Computed values

## trirutile-type nickel tantalate, tellurium dopant on a tantalum site (TeTa), 1 out of 8
r2SCAN-L results
remark: doubtful: the moment doesn't fit the electron count, so bands are partly filled on this k-mesh
M_tot per cell: 7.667 μ_B
largest local magnetic moment (spin contribution): 1.619 μ_B

## CoTeBr in Cm, neutral cobalt vacancy (VCo), 36-atom simulation cell
r2SCAN+rVV10 results
M_tot per cell: 1 μ_B
largest local magnetic moment (spin contribution): 0.399 μ_B

## palmierite-type barium orthovanadate, tellurium dopant on a vanadium site (Te_V), Te doping level: 12.5%
r2SCAN meta-GGA results
M_tot per cell: 1 μ_B
largest local magnetic moment (spin contribution): 0.211 μ_B

## magnesium orthogermanate (Mg2GeO4) in Imma, gallium dopant on a germanium site (GaGe), 1 out of 4
LDA+U results
M_tot per cell: 0.959 μ_B
largest local magnetic moment (spin contribution): 0.159 μ_B